Computed values

r2SCAN+rVV10 predicts that Zn on Ga's site in GaAlSb2 (P-4m2) (an ordered alloy) has a Bader charge of the Zn atom in charge state -1 of 0.34 e.